Computed values

Q: What does MACE-MPA-0 (machine-learned potential) give for a (11-20)-oriented surface of high-pressure rhombohedral KO3Cl (slab thickness = 5.7 Å)?
A: The E_surf is 0.2 J/m2.